DFT results

With GGA-PBEsol, we obtain for MnNiAl (P4/nmm) a lowest optical phonon at the zone centre (negative if imaginary) of 152.4 cm⁻¹.

With LC-ωPBE, we obtain for Sr₂ScSbO₆ (R3̄) (remark: without LO-TO splitting) a top optical phonon of 834 cm⁻¹.

Calculations on PtPdAgIn (Pmmm) with optB88-vdW yield a volume of 17.1 Å³ per atom.

Calculations on SrAgAs (P-6m2) with r²SCAN yield a lattice constant a of 4.492 Å, a lattice constant c of 4.351 Å, a density of 5.907 g/cm³, a mean distance to the nearest neighbour of 2.857 Å and a mean distance from Ag to its 3 nearest neighbours of 2.593 Å.

Calculations on ordered Y₂S₂.₅Te₀.₅ (C2/m) with HSE (remark: doubtful) yield a mean electron mass of 0.35 electron masses.

Calculations on delafossite PdCoO₂ with GGA-PBEsol yield a density of states within about 0.2 eV of the Fermi level of 0.163 states/eV per atom and a mean Fermi velocity of 5.265 10⁵ m/s.

With HSE, we obtain for CuAlSnS₄ (I4̄) a volume of 22.1 Å³ per atom.

With r2SCAN+D3(BJ), we obtain for Al4S4TeSe (Cm) a volume of 22.6 Å³ per atom.

With r²SCAN, we obtain for CaPt₃B (P4mm) an energy of formation of -0.78 eV per atom.

With optB88-vdW, we obtain for Ca3La3Rh3PdPt2 (C2) a calculated band gap of 0.00 eV.

Calculations on Ti5Cr (P4/mmm) with DFT-LDA (remark: doubtful: it includes the strain energy of another functional's geometry) yield an energy of formation of 0.08 eV per atom.

With HSE, we obtain for Cs₂PtI₂Br₂ (Pmm2) an energy of formation of -1.30 eV per atom.

Calculations on ordered GaP₀.₂As₀.₈ (I4̄m2) (+1.6% biaxial (001) strain at constant perpendicular cell length) with PET-MAD-S 1.6 (machine-learned potential) (remark: without LO-TO splitting) yield a top optical phonon of 337 cm⁻¹.

With HSE06+BSE, we obtain for Na₄H₂O₂BrCl (Pm) (-3% uniaxial strain parallel to [010]) a binding energy of the lowest direct exciton of 0.779 eV, an energy of the lowest bright exciton of 3.906 eV and a refractive index at 589 nm with excitons of 1.771.

With GGA-PBEsol, we obtain for L12 CrNi₃ a volume of 10.7 Å³ per atom.

Calculations on Ag₃AsS₄ (I4̄2m) with BEEF-vdW yield a mean electron mass of 0.12 electron masses.

Calculations on K₂AcYSe₄ (P2/m) with GGA-PBEsol yield a volume of 30.9 Å³ per atom.

Calculations on LuTiNO₂ (I2₁2₁2₁) (lattice parameters set to LaTiNO₂ values) with r²SCAN yield a mean electronic relative permittivity of 7.227 and a long-wavelength refractive index (mean over directions) of 2.688.

With r²SCAN, we obtain for K₂LiGaF₆ (Fm3̄m) a volume of 12.4 Å³ per atom.

With r²SCAN, we obtain for NbMo₂CrO₆ (R3) (remark: doubtful) a density of 6.675 g/cm³, a mean distance to the nearest neighbour of 2.016 Å, a lattice constant a of 4.871 Å, a lattice constant c of 15.72 Å and a mean distance from the Nb site to its 6 nearest neighbours of 2.145 Å.

Calculations on Fr₂CsCuF₆ (Fm3̄m) with LAK (remark: doubtful: it includes the strain energy of another functional's geometry) yield an energy of formation of -2.65 eV per atom.

Calculations on SrAuLiSi₂ (I4̄m2) with GGA-PBEsol yield an elastic constant C33 of 138.4 GPa, an elastic constant C44 of 57.88 GPa, a Drude plasma energy (mean over directions) of 4.740 eV, a Drude plasma energy (in the basal plane) of 4.453 eV, a Drude plasma energy (along c) of 5.267 eV and a resistivity times mean free path, ρλ (mean over directions) of 15.75 10⁻¹⁶ Ω m².

With PET-OMat-S (machine-learned potential), we obtain for ordered CsNa₁.₅Li₀.₅As₀.₅P₀.₅ (Pm) (remark: without LO-TO splitting) a top optical phonon of 287 cm⁻¹.

With mBEEF, we obtain for ZrIrAuAl (F4̄3m) a volume of 16.6 Å³ per atom.

With HSE, we obtain for FePdNi₄ (F4̄3m) a density of states within about 0.2 eV of the Fermi level of 0.301 states/eV per atom, a spin polarisation near the Fermi level of -24.72 % and a largest spin moment on one atom of 3.629 μB.

Calculations on MoCu₂Al (P4/mmm) with GGA-PBEsol yield an elastic Debye temperature of 461.0 K.

With r²SCAN, we obtain for Zr₄RuRh (P4/mmm) an energy of formation of -0.53 eV per atom.

With DFT-LDA, we obtain for SrMgGe (Pnma) a volume of 24.2 Å³ per atom.

With PET-OMAD-S (machine-learned potential), we obtain for In₂GaP₃ (I4̄m2) (-2.25% biaxial (001) strain at constant perpendicular cell length) an energy relative to the unstrained cell of 11.88 meV/atom and a mean in-plane stress, positive in tension of -3.775 GPa.

With GGA-PBEsol, we obtain for BaAg₂HfS₄ (I222) a transverse speed of sound in a polycrystal of 1.519 km/s and an elastic Debye temperature of 176.4 K.

With SevenNet-0 (machine-learned potential), we obtain for YV₂Ga₂ (I4/mmm) an energy of formation of -0.32 eV per atom.

With PBEsol+SOC, we obtain for Ca₄CdCuO₆ (C2/m) a net moment of 0.08 μB per atom.